Computed values

Formula & Case & Theory & Remark & Result \\
\hline
α-cristobalite SiO$_2$(101) surface with 4.9 single silanol groups per nm² & band of the N-N stretch of NH bonded to Hf and N (mixed with the symmetric N-C stretch of CH3 bonded to N; rock of CH3 bonded to N; one mode per cell) at the reacting site after the step O-HfCl3* + Me2NNH2 → O-HfCl2(NHNMe2)* + HCl (earlier: HfCl4 binds at O-H and loses Cl as HCl), 1.6 nm² cell & r²SCAN+rVV10 & the product may have lower forms & average bond length for the stretching mode 1.418 angstrom; Cartesian force constant of the bonded pair projected onto the bond axis 20.0 eV/Å²; fraction of the band's vibrational character from the assigned motion 37 % \\
GaAs(110) with OH and H coadsorbed one per site on all first-layer Ga and As atoms respectively & band of the O-H stretch of weakly hydrogen-bonded OH bonded to Ga (one mode per cell) at the reacting site after the step O-H* + SiMe3(NMe2) → O-SiMe3* + HNMe2, 1.4 nm² cell & r²SCAN+rVV10 & the product may have lower forms & average bond length for the stretching mode 0.963 angstrom; Cartesian force constant of the bonded pair projected onto the bond axis 49.1 eV/Å²; d(H···C) 2.58 angstrom \\
(0001) face of beta-Si$_3$N$_4$ carrying 6.0 NH$_2$ sites and 6.0 NH sites per nm² & band of the Hf-N stretch of NH2 bonded to Hf (mixed with the motion of the slab's own bonds; the higher in wavenumber of 2 such; one mode per cell) at the reacting site before the step N-HfCl(NH2)2* + NH3 → N-Hf(NH2)3* + HCl (earlier: HfCl4 binds at N-H and loses Cl as HCl, then NH3 replaces the grafted group's Cl with NH2, releasing HCl (twice)), 1.5 nm² cell & DFT (PBEsol) & - & average bond length for the stretching mode 2.077 angstrom \\
AlN(10-10) with NH$_2$ and H coadsorbed one per site on all first-layer Al and N atoms respectively & band of the N-C stretch of CH3 bonded to N (mixed with the N-C stretch of CH2 bonded to C and N; C-C stretch of CH3 bonded to C; the highest in wavenumber of 3 such; one mode per cell) at the reacting site after the step N-H* + Hf(NEtMe)4 → N-Hf(NEtMe)3* + HNEtMe, 0.9 nm² cell & rev-vdW-DF2 & the product may have lower forms & average bond length for the stretching mode 1.457 angstrom \\
bare GaN(10-10) & band of the antisymmetric C-H stretch of CH3 bonded to N (the highest in wavenumber of 3 such; 2 modes per cell) at the reacting site after the step Hf(NMe2)4 → Hf(NMe2)3* + NMe2*, 1.0 nm² cell & rev-vdW-DF2 & the product may have lower forms & average bond length for the stretching mode 1.097 angstrom \\
bare Cu(100) & band of the antisymmetric N-C stretch of CH3 bonded to N (mixed with the rock of CH3 bonded to N; one mode per cell) at the reacting site after the step SiMe3(NMe2) → SiMe3* + NMe2*, 1.0 nm² cell & r²SCAN+rVV10 & the product may have lower forms & average bond length for the stretching mode 1.463 angstrom; Cartesian force constant of the bonded pair projected onto the bond axis 18.6 eV/Å²; fraction of the band's vibrational character from the assigned motion 64 % \\
bare Mo(110) surface & band of the symmetric Mo-Cl stretch of Cl bonded to two Mo (one mode per cell) at the reacting site after the step MoCl5 → MoCl4* + Cl*, 1.1 nm² cell & DFT (PBEsol) & the product may have lower forms & average bond length for the stretching mode 2.413 angstrom \\
hydroxylated m-HfO$_2$(-111) with 2.3 terminal and 2.3 bridging OH groups per nm² & band of the C-H stretch of CH3 bonded to C (the lower in wavenumber of 2 such; one mode per cell) at the reacting site after the step O-H* + AlEt3 → O-AlEt2* + C2H6, 1.3 nm² cell & DFT (PBEsol) & the product may have lower forms & average bond length for the stretching mode 1.113 angstrom \\
hydroxylated (0001) surface of α-Al$_2$O$_3$ at a bridging OH coverage of 15.3 nm⁻² & band of the Al-O stretch of OH bonded to two Al and Hf (one mode per cell) at the reacting site before the step O-H* + O-Hf(OH)3* → (O)2Hf(OH)2* + H2O (earlier: HfCl4 binds at O-H and loses Cl as HCl, then H2O replaces the grafted group's Cl with OH, releasing HCl (three times)), 1.4 nm² cell & rev-vdW-DF2 & - & average bond length for the stretching mode 1.857 angstrom \\
hydroxylated wurtzite ZnO(0001) (5.6 bridging OH/nm²) & band of the antisymmetric Si-C stretch of CH3 bonded to Si (mixed with the rock of CH3 bonded to Si; 2 modes per cell) at the reacting site after the step O-H* + SiMe3(NMe2) → O-SiMe3* + HNMe2, 1.1 nm² cell & rev-vdW-DF2 & the slab has an unscreened polarization field; the product may have lower forms & average bond length for the stretching mode 1.890 angstrom \\
OH-terminated amorphous InGaZnO$_4$ (6.9 OH nm⁻²) & band of the Ga-O stretch of O bonded to Ga and Si (mixed with the antisymmetric Si-Cl stretch of Cl bonded to Si; one mode per cell) at the reacting site before the step O-Si(SiCl3)Cl2* + H2O → O-Si(SiCl3)Cl(OH)* + HCl (earlier: Si2Cl6 binds at O-H and loses Cl as HCl; SiCl3 = trichlorosilyl), 1.2 nm² cell & rev-vdW-DF2 & one small patch, and a learned potential made the glass & average bond length for the stretching mode 1.830 angstrom \\
hydroxylated m-ZrO$_2$(001) with 7.5 bridging OH/nm² & band of the O-H stretch of hydrogen-bonded OH bonded to two Zr (one mode per cell) at the reacting site after the step O-H* + HfCl4 → O-HfCl3* + HCl, 1.1 nm² cell & r²SCAN+rVV10 & the product may have lower forms & average bond length for the stretching mode 0.990 angstrom; Cartesian force constant of the bonded pair projected onto the bond axis 36.6 eV/Å²; d(H···O) 1.81 angstrom \\
bare InP(110) surface & band of the antisymmetric C-H stretch of CH3 bonded to N (the higher in wavenumber of 2 such; 2 modes per cell) at the reacting site after the step SiMe3(NMe2) → SiMe3* + NMe2*, 1.5 nm² cell & r²SCAN+rVV10 & the product may have lower forms & average bond length for the stretching mode 1.096 angstrom; Cartesian force constant of the bonded pair projected onto the bond axis 28.6 eV/Å² \\
bare Ru(0001) & band of the Ru-C stretch of CH bonded to two C and Ru (one mode per cell) at the reacting site after the step RuCp2 → C10H9Ru* + H* (RuCp2 dissociates at a C-H bond of a ring), 1.0 nm² cell & r²SCAN+rVV10 & the product may have lower forms & average bond length for the stretching mode 2.187 angstrom; Cartesian force constant of the bonded pair projected onto the bond axis 5.9 eV/Å²; fraction of the band's vibrational character from the assigned motion 80 % \\
hydroxylated hexagonal La2O3(0001), with 10.0 OH per nm² & band of the O-H stretch of OH bonded to three La (7 modes per cell), 1.2 nm² cell & r²SCAN+rVV10 & one of several forms of this termination & average bond length for the stretching mode 0.962 angstrom; Cartesian force constant of the bonded pair projected onto the bond axis 49.9 eV/Å² \\
otherwise hydrogen-terminated Si(110) surface & band of the Ge-Si stretch of SiH3 bonded to Ge (one mode per cell) at the reacting site after the step SiH4(g) → SiH3* + H* (at two bonded surface atoms (bare Ge and bare Ge)), 1.3 nm² cell & r²SCAN+rVV10 & the product may have lower forms & average bond length for the stretching mode 2.386 angstrom; Cartesian force constant of the bonded pair projected onto the bond axis 8.1 eV/Å² \\
bare Ir(111) surface & band of the antisymmetric Mo-F stretch of F bonded to Mo (the lower in wavenumber of 2 such; one mode per cell) at the reacting site after the step MoF6 → MoF5* + F*, 1.0 nm² cell & r²SCAN+rVV10 & the product may have lower forms & average bond length for the stretching mode 1.839 angstrom; Cartesian force constant of the bonded pair projected onto the bond axis 24.6 eV/Å² \\
bare Al(111) surface & band of the symmetric C-H stretch of CH3 bonded to N (2 modes per cell) at the reacting site after the step SiMe3* → SiMe2* + Me* (earlier: SiMe3(NMe2) dissociates at its bond to NMe2), 1.1 nm² cell & r²SCAN+rVV10 & the product may have lower forms & average bond length for the stretching mode 1.097 angstrom; Cartesian force constant of the bonded pair projected onto the bond axis 28.7 eV/Å² \\